Computed values

ωB97M-V/C-PCM//B3LYP-D4 predicts that aqueous-phase Si–N bond scission by F⁻/NH4⁺ in the SiN_x model cluster SiH(OH)2-NHSiH3 (1 M pre-complexed etchant, +3 explicit H2O, associative route) (remark: this method missed its lab check; ωB97M-V's Si-N barriers are far below those from measured etch rates) has an effective activation Gibbs energy at 25 °C (maximum rise above the lowest preceding minimum, reactants included) of 52.0 kJ mol⁻¹ and a log10 of the Eyring rate constant per bond (s⁻¹) at 25 °C and 1 M preassociated etchant of 3.7.
r2SCAN predicts that Ge interstitial at the 90° Shockley partial dislocation in Si in Fd-3m, cubic (Burgers vector 1/6⟨112⟩, line along ⟨110⟩, glide plane (111), core structure: glide set, with the single-period reconstruction, one defect per 15.4 Å of line) has a dNN(Ge), bulk, q = +2 of 2.49 Å and a Löwdin atomic charge on Ge in the bulk (q = +2) of 0.24 e.